{"compound": "non-crystalline HfO2 with 6.7 surface OH groups per square nanometer", "system": "reaction O-H* + HfCp(NMe2)3 → O-Hf(C5H5)(NMe2)2* + HNMe2 (HfCp(NMe2)3 = (cyclopentadienyl)tris(dimethylamido)hafnium) at a full inhibitor layer of 1,2,4-triazole (bound by triazole + OH* → C2H2N3* + H2O; 4.2 per nm²), less one molecule per cell,, lateral cell area 1.19 nm², under 10 Pa of gas", "method": "transition-state theory on HSE06-D3(BJ)//r2SCAN+rVV10", "remark": "not checked against measurements; a surface atom is drawn up, over an unknown barrier; from a constrained structure, not a true saddle; one patch of a glass that a learned potential made; the top may be a constrained point on the way into the layer; with estimated vibrations", "log₁₀ of the net reaction rate per surface site (s⁻¹) at 150 °C, side reactions ignored": -9.9, "log₁₀ of the net reaction rate per surface site (s⁻¹) at 250 °C, side reactions ignored": -9.2, "log₁₀ of the net reaction rate per surface site (s⁻¹) at 350 °C, side reactions ignored": -8.7}
{"compound": "non-crystalline SiO2 with 4.1 surface OH groups per square nanometer", "system": "SiH2I2 adsorbed on a full inhibitor layer of (dimethylamino)trimethylsilane (bound by SiMe3(NMe2) + H* → SiC3H9* + C2H7N; 2.8 per nm²), less one molecule per cell,, lateral cell area 1.45 nm², under 10 Pa of gas", "method": "transition-state theory on rev-vdW-DF2//r2SCAN+rVV10", "remark": "not checked against measurements; one patch of a glass that a learned potential made; the slab has a lower form; with estimated vibrations", "log10 θeq of the intact molecule at 400 °C, neglecting reactions": -10.3}
{"compound": "clean (100) surface of copper", "system": "reaction C4H9S* → C4H9* + S* at a full inhibitor layer of butanethiol (bound by BuSH → C4H9S* + ½ H2; 5.9 per nm²), lateral cell area: 1.01 nm²", "method": "transition-state theory on r2SCAN+rVV10", "remark": "this method missed its lab check on layers' densities and losses; the loss may only thin the layer; the product can fall back, so it assumes a further step that takes 1 s; the products may lie far above their lowest places; with estimated vibrations", "log₁₀ of the net reaction rate per surface site (s⁻¹) at 150 °C, side reactions ignored": -2.5, "log₁₀ of the net reaction rate per surface site (s⁻¹) at 250 °C, side reactions ignored": -2.1, "log₁₀ of the net reaction rate per surface site (s⁻¹) at 350 °C, side reactions ignored": -1.7, "log₁₀ of the net reaction rate per surface site (s⁻¹) at 450 °C, side reactions ignored": -1.5}
{"compound": "clean (0001) surface of ruthenium", "system": "dimethylbis(methylcyclopentadienyl)hafnium adsorbed on a full inhibitor layer of aniline (bound by aniline → C6H6N* + ½ H2; 1.9 per nm²), less one molecule per cell,, lateral cell area: 1.57 nm²", "method": "transition-state theory on rev-vdW-DF2//r2SCAN+rVV10", "remark": "not checked against measurements; with estimated vibrations", "Arrhenius desorption activation energy of the intact molecule at 250 °C [eV]": 1.94, "log10 of the rate coefficient for molecular desorption in s⁻¹ at 150 °C": -3.4, "log10 of the rate coefficient for molecular desorption in s⁻¹ at 250 °C": 1.0, "log10 of the rate coefficient for molecular desorption in s⁻¹ at 350 °C": 4.0}
{"compound": "clean TiN (100) facet", "system": "reaction MoO2(acac)2 → C10H13MoO6* + H* (by C-H scission, on the surface's metal atoms; MoO2(acac)2 = bis(acetylacetonato)dioxomolybdenum) at a full inhibitor layer of aniline (bound by aniline → C6H6N* + ½ H2; 4.5 per nm²), less one molecule per cell,, lateral cell area: 1.78 nm²", "method": "optB88-vdW//r2SCAN+rVV10", "remark": "not checked against measurements; other bonds change too", "ΔE, separated reactants → adsorbed products [eV]": -0.44}
{"compound": "bare W(110)", "system": "reaction [C4H9S]* + SiH3(NiPr2) → NiPr2* + [C4H9S]SiH3 (SiH3(NiPr2) = (diisopropylamino)silane) at a full inhibitor layer of butanethiol (bound by BuSH → C4H9S* + ½ H2; 6.1 per nm²), 1.48 nm² cell", "method": "optB88-vdW//r2SCAN+rVV10", "remark": "not checked against measurements; from a constrained structure, not a true saddle", "energy of the transition state with respect to the separated reactants [eV]": 7.80, "activation energy Ea referenced to the adsorbed state [eV]": 8.33}